Within GGA-PBEsol, Hf₂Ag (I4/mmm, #139) (r2SCAN-relaxed structure) is found to have an average Fermi velocity of 5.21 ×10⁵ m/s.

YZnGe (P6₃/mmc, #194) (r2SCAN-relaxed structure) was studied in GGA-PBEsol, where its average Fermi velocity equals 5.63 ×10⁵ m/s.

Within LAK, Rh₅Si₃ (Pbam, #55) (after r2SCAN structural relaxation, unit cell with c < a < b) is found to have an average Fermi velocity of 3.09 ×10⁵ m/s.

Pd3Te2 (Cmcm) (r2SCAN structure, axes a < c < b) was studied in LAK, where its average Fermi velocity equals 6.24 ×10⁵ m/s.